Computed values

formula, symmetry, functional, a-axis lattice constant [Å], cell length b [Å], c [Å], ρ_calc [g/cc], nearest-neighbor distance averaged over all atoms [Å], β angle of the conventional unit cell [°]
Ge1 O1 Sb2 Si1, Cc, GGA-PBEsol, 11.30, 6.519, 6.440, 5.042, 2.082, 90.78